Calculated properties

r2SCAN gives Ga2Al3P5 (gallium aluminum phosphide) (R3m, rhombohedral) (uniaxial strain ε = +1.2% along [11-20]) an electron band mass of 0.35 m_0.